{"formula": "CsPbTlBr6 (11-20) surface", "sg": "P312, trigonal", "case": "7.5 Å film", "xc": "r²SCAN", "avg. NN distance rNN [Å]": 2.785, "vertical distance between the film's topmost and bottommost nuclei [Å]": 6.856, "shortest interatomic distance [Å]": 2.565}
{"formula": "SrLa7", "sg": "Immm, orthorhombic", "xc": "r2SCAN+SOC", "remark": "doubtful: it includes the strain energy of another functional's geometry", "heat of formation [eV per atom]": 0.04}